DFT results

PBEsol gives a Cr atom occupying a W lattice site in ε-Fe2N-type tungsten semicarbide (1 out of 18) an electronic density of states near the Fermi level (within about 0.4 eV) of 0.576 states/eV per atom.